Calculated properties

According to r²SCAN+rVV10, AgScSe2(10-10) [P-3m1]/Al6Ge5(11-20) [R-3c] has a work of separation of 1.49 J/m², a shortest distance across of 2.38 Å and an interface dipole of 0.594 eV.